Simulation summary

Q: What does PBEsol+D3(BJ) give for a free-standing 2D crystal of Al6Te2SSe3 (remark: doubtful: it includes the strain energy of another functional's geometry)?
A: The E_mix (reference: Al2TeSe and Al2SSe sheets of the same type) is -15.1 meV per atom.